Simulation summary

[r2SCAN+rVV10] P42/nmc Hf0.5Zr0.5O2 containing 3.12 cation% Gd, 3.12 cation% Sc and compensating vacancies on 1.56% of O sites, stress-free, one quasi-random Hf15Zr15GdScO63 cell: mean Born effective charge on Gd atoms = 4.03 e, mean Born effective charge on Hf atoms = 5.30 e, mean Born effective charge on Zr atoms = 5.38 e, mean Born effective charge on Sc atoms = 3.90 e, mean Born effective charge on O atoms = -2.67 e
[r2SCAN meta-GGA] non-crystalline In–Ga–Zn oxide with [In]:[Ga]:[Zn] = 1:3:6, Ga atom (with a share of the trapped electrons; neighbours O at 1.82, 1.87 and 1.93 Å; nearest metal Ga at 2.34 Å; 4.9 Å from the defect) at interstitial H (charge -1; as a hydroxyl; nearest metals Ga at 2.4 Å, Zn at 2.5 Å, Zn at 2.6 Å, Zn at 2.7 Å and Ga at 2.9 Å) (remark: such values missed their lab check; a learned potential made the glass; metals trap two of the electrons, and in HSE06 such forms are almost never as stable as charge +1; includes a lasting rearrangement of the glass; the sign means little, as η is near 1): ⁷¹Ga QCC (C_Q) = -18.8 MHz, quadrupolar asymmetry parameter ηQ = 0.94